Calculated properties

We ran DFT-HSE06 on H_i in low-density a-InGaZnO₄ (ρ = 4.75 g/cm³) (remark: a learned potential made the glass; not checked against measurements; in r2SCAN it would probably ionise first at some sites) and found that its standard deviation among sites of the lowest barrier to a single H jump between cations, q = -1 is 0.34 eV.
We ran r2SCAN+rVV10 on one Xe atom in hydrogenated a-SiCN containing 21 atom % H (Si₄₆N₃₂C₂₆H₂₈ supercell) (at one cell's lowest site, centred 2.35 Å from the nearest atom of the undisturbed glass, closest contact Xe to H 2.47 Å) (remark: not checked against measurements; the glass is a bond-switching model; bonds of the glass change; counted from a lower form of the glass) and found that its E_sol (vs. free gas, < 0 if bound) is -0.20 eV and its ZPE correction to the solution energy is 0.01 eV.
We ran rev-vdW-DF2 on BH₂ on Cl-precovered Mo(110) (8.9 Cl/nm²) (1.12 nm² cell) (remark: the layer rearranges into a higher form than its reference, and a lower one may exist) and found that its minimum adsorbate–surface B–Mo distance is 2.19 Å, its minimum adsorbate–surface H–Mo distance is 1.87 Å and its longest B–H bond in the adsorbed species is 1.30 Å.
We ran binary-encounter-Bethe (BEB) theory on Hartree-Fock orbitals with an ωB97M-V threshold on gaseous AlH2(iPr) (name: dihydrido(isopropyl)aluminium) (remark: not checked against measurements) and found that its electron-impact total ionization cross section (TICS) at 10 eV is 0.106 Å², its electron-impact total ionization cross section (TICS) at 12 eV is 0.533 Å², its electron-impact total ionization cross section (TICS) at 15 eV is 1.82 Å², its electron-impact total ionization cross section (TICS) at 20 eV is 4.83 Å², its electron-impact total ionization cross section (TICS) at 30 eV is 8.89 Å² and its electron-impact total ionization cross section (TICS) at 50 eV is 11.9 Å².
When benzaldehyde adsorbed on amorphous SiO₂ with 4.1 OH/nm² (1.45 nm² cell) is calculated with r2SCAN+rVV10 (remark: one patch of a glass that a learned potential made; the slab has a lower form), the nearest-neighbor distance from the molecule's O to surface H is 1.70 Å and the net Bader charge on the adsorbed molecule is 0.08 e.
When the F-43m GaAs host with beryllium incorporated at 3.7% of the gallium lattice positions (8.1×10²⁰ cm⁻³) (periodic array of neutral dopants, at the undoped r2SCAN lattice, no spin-orbit coupling) is calculated with HSE06 on r2SCAN geometries (remark: not checked against measurements), the hole Fermi energy Ev − EF of the undoped host at equal hole density in the rigid-band approximation is 0.255 eV and the DOS at the Fermi level in the rigid-band approximation (undoped host, same hole density) is 5e+21 per eV per cm³.
When gaseous PMe2(OtBu) (name: (tert-butoxy)dimethylphosphine) is calculated with ωB97M-V//ωB97X-D3(BJ), the positive-ion energy change on relaxing from the neutral's geometry is -0.78 eV.
We ran transition-state theory on optB88-vdW//r2SCAN+rVV10 on the reaction CF3C2H4SH → C3H4F3S* + H* (by C-H scission, with the H going to the surface's N) on pristine TiN(100) (1.16 nm² cell, gas at 10 Pa) (remark: r2SCAN+rVV10 missed its lab check on sticking probabilities; the product can fall back, so it assumes a further step that takes 1 s; with estimated vibrations) and found that its log10(r_net / s⁻¹) per site at 150 °C, competing reactions neglected is -11.1, its log10(r_net / s⁻¹) per site at 250 °C, competing reactions neglected is -11.7, its log10(r_net / s⁻¹) per site at 350 °C, competing reactions neglected is -12.1 and its log10(r_net / s⁻¹) per site at 450 °C, competing reactions neglected is -12.3.
We ran DFT-HSE06 on a P vacancy (V_P) in gallium phosphide (charge +2, spin 1/2, about C3v symmetry, nucleus: P with 4 Ga at 2.35 to 2.37 Å, 5.77 Å from the atom with the most spin, mean of 6 alike) (remark: this charge is never the stable one) and found that its net unpaired spin inside the atomic Voronoi polyhedron is 0.004 electrons, its spin-up minus spin-down s occupation in the atom's PAW sphere is 0.001 electrons and its net p-electron spin within the atom's projector augmented-wave sphere is 0.002 electrons.
We ran RPBE//r2SCAN+rVV10 on the etch step *RhBr2 + *Br → RhBr3(g) (the Rh is an adatom, and takes Br from the terrace) on Rh(111) with 1.0×10¹⁴ Br/cm² on its terrace (0.99 nm² cell) (remark: not checked against measurements; a higher saddle may lie on the way; its electronic state is in doubt; r2SCAN+rVV10's magnetism here may be an artefact; the product is barely a minimum) and found that its reverse activation barrier relative to the adsorbed products is 0.04 eV.
We ran r2SCAN+rVV10//rev-vdW-DF2 on the elementary step CH₃CC* → CH₃C* + C* on Mo₃Si(110) with Si termination (remark: the same calculation in rev-vdW-DF2 missed its lab check) and found that its forward barrier Ea,fwd, referenced to the adsorbed reactant is 1.68 eV.
When AlCl + H → Al + HCl (all species adsorbed on Co(0001)) is calculated with RPBE//rev-vdW-DF2 (remark: this method puts whole depositions too far uphill), the surface reaction energy ΔE, each adsorbate in its own cell is 2.50 eV.
When the fcc Cu(111) / Lu-terminated CrB-type LuSi(010) junction (listed from the bottom up, matched at 6:2 surface cells, strained by up to 3%, close-packed rows parallel) is calculated with r2SCAN + Landauer transport (remark: this method missed its lab check on sharp joins of pure metals; an idealized interface), the area-specific resistance is 3.06 fΩ m², the R̄ (incident from bottom Cu) is 82.8 %, the mean electron reflection probability, upper LuSi side is 35.3 % and the Landauer conductance divided by cross-sectional area is 0.1928 ×10¹⁵ S/m².
When randomly placed Rh vacancies in RhAl (Pm-3m) (2.8 per 100 lattice sites, or 6% of the Rh sites) is calculated with r2SCAN on PBEsol geometries, the estimated relative weight of Rh states in the Fermi-level PDOS is 94 % and the estimated relative weight of Al states in the Fermi-level PDOS is 6 %.
We ran r2SCAN+rVV10//rev-vdW-DF2 on the reaction AlH(CH3)2* → Al(CH3)2* + H* on Al-terminated RuAl(100) (remark: the same calculation in rev-vdW-DF2 missed its lab check) and found that its forward barrier Ea,fwd, referenced to the adsorbed reactant is 1.28 eV and its apparent activation barrier, referenced to the gas-phase reactant is -0.96 eV.
We ran r2SCAN+rVV10 on one Pd atom on defect-free freestanding single-layer 1T-HfS₂ (where it lands, in a periodic sheet of 48 atoms) and found that its HOMO level, with the atom-side vacuum level as zero is -6.26 eV and its LUMO energy relative to the vacuum level on the atom's side is -4.90 eV.